Computed values

formula  symmetry  case  theory  remark  substitution energy [eV]
zinc-blende InP  F-43m  Ru substituting for In, 1 in 16  DFT-LDA  doubtful: it includes the strain energy of another functional's geometry  1.59